r²SCAN+rVV10 gives the band of the bend of CH bonded to two C and Co (mixed with the C-C stretch of CH bonded to two C and Co; the highest in wavenumber of 6 such; 2 modes per cell) at the reacting site after the step CoCp(CO)2 → Co(C5H5)(CO)* + CO* on pristine Mo(110) (in-plane cell area of 1.1 nm²) (remark: not checked against measurements; the product may have lower forms) an out-of-plane IR intensity per cell of 0.5 km/mol.